| crystal | symmetry | theory | V/N [Å^3/atom] |
|---|---|---|---|
| GdCoGa2 | Cmmm | DFT (PBEsol) | 17.6 |